Calculated properties

PBEsol (partly with r2SCAN force constants) + T-matrix and Boltzmann transport run on 3C-silicon carbide in F-43m, Ge replacing C, neutral (remark: the same calculation in r2SCAN missed its lab check; may not be converged in the phonon mesh) finished: lattice contribution to the thermal conductivity at room temperature with 1 × 10¹⁷ defects per cm³ = 479 W/(m·K), phonon heat conductivity for 1 × 10¹⁸ defects per cubic centimetre at room temperature = 455 W/(m·K), lattice thermal conductivity at room temperature for a defect concentration of 1 × 10¹⁹ cm⁻³ = 362 W/(m·K), lattice thermal conductivity κL (300 K, 1e20 defects/cm³) = 200 W/(m·K)
r2SCAN + T-matrix and Boltzmann transport run on corundum-type gallium oxide, As replacing O, charge -1, no free-carrier scattering, 1e20 defects/cm³, averaged over directions (remark: this method missed its lab check on dopants that give free carriers; the defect's scattering is probably a little low) finished: lattice thermal conductivity κL at room temperature including only the force-constant perturbation of the defect = 11.5 W/(m·K)
r2SCAN + T-matrix and Boltzmann transport run on α-alumina, F replacing O, charge +1, no free-carrier scattering, 1e20 defects/cm³ (remark: this method missed its lab check on dopants that give free carriers; the defect's scattering is probably a little low) finished: lattice thermal conductivity perpendicular to the c axis at room temperature = 36.3 W/(m·K), lattice contribution to the thermal conductivity in the c direction at room temperature = 38.0 W/(m·K)
r2SCAN + T-matrix and Boltzmann transport run on zinc-blende GaAs in F-43m, P on Ga's site, neutral, 1e20 defects/cm³ (remark: this method missed its lab check) finished: κ_lat at room temperature with the defects modeled as pure mass disorder = 38.0 W/(m·K), lattice thermal conductivity κL at room temperature including only the force-constant perturbation of the defect = 16.7 W/(m·K)
r2SCAN + T-matrix and Boltzmann transport run on 2H-aluminum nitride, Au replacing Al, charge +1, 3 unpaired electrons, no free-carrier scattering, 1e20 defects/cm³, averaged over directions (remark: this method missed its lab check on dopants that give free carriers; the defect's scattering is probably a little low; leaves out scattering by the defect's spin or reorientation) finished: lattice thermal conductivity κL at room temperature including only the force-constant perturbation of the defect = 178 W/(m·K)
PBEsol (partly with r2SCAN force constants) + T-matrix and Boltzmann transport run on diamond cubic silicon in Fd-3m, Nb substitutional, charge -1, 2 unpaired electrons, no free-carrier scattering, 1e20 defects/cm³ (remark: the same calculation in r2SCAN missed its lab check on dopants that give free carriers; leaves out scattering by the defect's spin or reorientation; from a small supercell, whose images affect the defect strongly) finished: κL (300 K, boundary MFP 20 nm) = 10.9 W/(m·K), κL (300 K, boundary MFP 100 nm) = 19.2 W/(m·K), κL (300 K, boundary MFP 1000 nm) = 28.6 W/(m·K)
HSE06 (partly with r2SCAN force constants) + T-matrix and Boltzmann transport run on baddeleyite-type hafnium oxide, Sn replacing Hf, neutral, 1e20 defects/cm³, averaged over directions (remark: the same calculation in r2SCAN missed its lab check; the host's anharmonic force constants fit less well than usual) finished: κ_lat at room temperature with the defects modeled as pure mass disorder = 12.8 W/(m·K), lattice thermal conductivity κL at room temperature including only the force-constant perturbation of the defect = 12.2 W/(m·K)
PBEsol (partly with r2SCAN force constants) + T-matrix and Boltzmann transport run on zinc-blende InP in F-43m, C on P's site, charge -1, no free-carrier scattering, 1e20 defects/cm³ (remark: the same calculation in r2SCAN missed its lab check on dopants that give free carriers) finished: κ_lat at room temperature with the defects modeled as pure mass disorder = 48.3 W/(m·K)
PBEsol (partly with r2SCAN force constants) + T-matrix and Boltzmann transport run on zincblende boron phosphide, C at an interstitial site, charge +1, 1 unpaired electron, no free-carrier scattering (remark: the same calculation in r2SCAN missed its lab check on dopants that give free carriers; leaves out scattering by the defect's spin or reorientation; from a small supercell, whose images affect the defect strongly) finished: lattice contribution to the thermal conductivity at room temperature with 1 × 10¹⁷ defects per cm³ = 493 W/(m·K), phonon heat conductivity for 1 × 10¹⁸ defects per cubic centimetre at room temperature = 472 W/(m·K), lattice thermal conductivity at room temperature for a defect concentration of 1 × 10¹⁹ cm⁻³ = 360 W/(m·K), lattice thermal conductivity κL (300 K, 1e20 defects/cm³) = 179 W/(m·K), κL at room temperature with 1 × 10²¹ defects/cm³ = 65.6 W/(m·K)
PBEsol (partly with r2SCAN force constants) + T-matrix and Boltzmann transport run on ZnInGaO4 in R3m, Ta on Ga's site, ordered model, charge +2, no free-carrier scattering, 1e20 defects/cm³, averaged over directions (remark: the same calculation in r2SCAN missed its lab check on dopants that give free carriers; the defect's scattering is probably a little low; the real, disordered material conducts heat much less well) finished: κL (300 K, boundary MFP 20 nm) = 4.64 W/(m·K), κL (300 K, boundary MFP 100 nm) = 7.80 W/(m·K), κL (300 K, boundary MFP 1000 nm) = 13.0 W/(m·K)
r2SCAN + T-matrix and Boltzmann transport run on beta-silicon nitride, C replacing Si, charge -2, C relaxed off the site, no free-carrier scattering, 1e20 defects/cm³, averaged over directions (remark: this method missed its lab check on dopants that give free carriers; this method makes the pure crystal's conductivity far too high) finished: κ_lat at room temperature with the defects modeled as pure mass disorder = 184 W/(m·K)
PBEsol (partly with r2SCAN force constants) + T-matrix and Boltzmann transport run on C (carbon) in Fd-3m, Co at an interstitial site, charge -1, no free-carrier scattering, 1e20 defects/cm³ (remark: the same calculation in r2SCAN missed its lab check on dopants that give free carriers; from a small supercell, whose images affect the defect strongly) finished: κL (300 K, boundary MFP 20 nm) = 56.3 W/(m·K), κL (300 K, boundary MFP 100 nm) = 127 W/(m·K), κL (300 K, boundary MFP 1000 nm) = 199 W/(m·K)
PBEsol (partly with r2SCAN force constants) + T-matrix and Boltzmann transport run on c-indium oxide, Zn replacing In, C2-symmetric In site, charge -1, no free-carrier scattering (remark: the same calculation in r2SCAN missed its lab check on dopants that give free carriers; the defect's scattering is probably a little low) finished: lattice contribution to the thermal conductivity at room temperature with 1 × 10¹⁷ defects per cm³ = 12.8 W/(m·K), phonon heat conductivity for 1 × 10¹⁸ defects per cubic centimetre at room temperature = 12.8 W/(m·K), lattice thermal conductivity at room temperature for a defect concentration of 1 × 10¹⁹ cm⁻³ = 12.7 W/(m·K), lattice thermal conductivity κL (300 K, 1e20 defects/cm³) = 12.3 W/(m·K), κL at room temperature with 1 × 10²¹ defects/cm³ = 9.77 W/(m·K)
r2SCAN + T-matrix and Boltzmann transport run on wurtzite zinc oxide, Li replacing Zn, charge -1, no free-carrier scattering, 1e20 defects/cm³ (remark: this method missed its lab check on dopants that give free carriers; the defect's scattering is probably a little low) finished: lattice thermal conductivity perpendicular to the c axis at room temperature = 38.0 W/(m·K), lattice contribution to the thermal conductivity in the c direction at room temperature = 41.7 W/(m·K)
r2SCAN + T-matrix and Boltzmann transport run on zincblende gallium antimonide, Sn replacing Ga, charge +1, no free-carrier scattering, 1e20 defects/cm³ (remark: this method missed its lab check on dopants that give free carriers; the defect's scattering is probably a little low) finished: κL (300 K, boundary MFP 20 nm) = 4.17 W/(m·K), κL (300 K, boundary MFP 100 nm) = 9.31 W/(m·K), κL (300 K, boundary MFP 1000 nm) = 18.9 W/(m·K)
r2SCAN + T-matrix and Boltzmann transport run on wurtzite GaN in P63mc, O on N's site, charge +1, no free-carrier scattering, 1e20 defects/cm³ (remark: this method missed its lab check on dopants that give free carriers; the defect's scattering is probably a little low) finished: lattice thermal conductivity perpendicular to the c axis at room temperature = 198 W/(m·K), lattice contribution to the thermal conductivity in the c direction at room temperature = 194 W/(m·K)